DFT results

We ran MEAM (force field) on B2 PdAl (space group Pm-3m) (+0.5% biaxial strain in the (110) plane) and found that its volume is 13.3 Å^3/atom.